At the r2SCAN+D3(BJ) level, MgSc2GeN4 (No. 121) shows an electron effective mass of 0.47 m0. According to vdW-DF3-opt2, Nb2V2CN3 (No. 10) has a formation enthalpy of -1.09 eV per atom.